formula, case, functional, remark, activation barrier from the separately adsorbed reactants [eV]
the reaction MoCl5* + AlH2* → MoCl4* + AlH2Cl* on Mo(110), -, r2SCAN+rVV10//rev-vdW-DF2, "the same calculation in rev-vdW-DF2 missed its lab check; only an estimate, as no saddle converged", 0.40
reaction Ru(EtCp)(dmpd)* + O* → Ru(dmpd)* + cyclo[C(CH2CH3)(O)CHCHCHCH]* on Ru(0001), "dmpd: 2,4-dimethylpentadienyl", RPBE//rev-vdW-DF2, "an adsorbed state has a lower form, perhaps behind a barrier; a lower path, on which other bonds change too, may exist; a lower minimum lies just before the saddle; only an estimate, as no saddle converged", 2.87